Simulation summary

Compound  Symmetry  System  Functional  Remark  Result
ReMo₃Se₈  No. 187  -  HSE06+D3(BJ)  -  formation enthalpy -0.6 eV per atom
BeCd₂Zn₂Te₅  No. 44  -  DFT (r2SCAN)  -  cell volume per atom 30 Å³/atom
KTlPb2Br6  R3  -  DFT (r2SCAN)  -  lowest ω_opt(Γ) (< 0 if imaginary) 32.15 cm^-1
HfTi4S10  C2/m  +1.6% biaxial strain in the (001) plane  PBEsol0  -  calculated lowest direct bandgap 1.590 eV
Ni₃Sn₄  No. 12  at 15 gigapascals  TPSS  -  electronic density of states near the Fermi level (within about 0.2 eV) 0.349 states/eV per atom
Ca₂In₄SO₇  No. 160  -  DFT (r2SCAN)  -  static dielectric constant κ 11
Ta₅Mo  No. 123  -  PET-MAD-S 1.6 (machine-learned potential)  -  polycrystalline shear modulus in the Voigt-Reuss-Hill approximation 58.34 GPa; VRH-averaged elastic modulus E 155.1 GPa; elastic tensor component C11 222.2 GPa; elastic tensor component C12 118.3 GPa; elastic tensor component C13 117.7 GPa; elastic tensor component C33 209.3 GPa
HfZr2Rh6Ga3  Immm  -  AM05  doubtful: it includes the strain energy of another functional's geometry  energy relative to the composition-weighted average of HfRh₂Ga and ZrRh₂Ga in their I4/mmm forms -0.206 meV atom⁻¹
VSe2  R3m  -  DFT (LDA)  without LO-TO splitting  highest optical phonon frequency at Γ 334 cm^-1
SrNiSeO₆  No. 149  at 2 gigapascals  DFT (r2SCAN)  -  volume change -1.638 %
YNiAs  No. 194  -  MACE-MPA-0 (machine-learned potential)  -  polycrystalline shear modulus in the Voigt-Reuss-Hill approximation 51.78 GPa; VRH-averaged elastic modulus E 133.7 GPa; polycrystalline Poisson's ratio ν (Hill average) 0.291; polycrystalline longitudinal sound velocity 5.123 km/s; aggregate shear-wave velocity VS 2.780 km/s; Debye characteristic temperature from elastic data 349.9 K
InGa₄As₄Sb  No. 160  -  hybrid DFT (HSE06)  doubtful: it includes the strain energy of another functional's geometry  formation enthalpy -0.3 eV per atom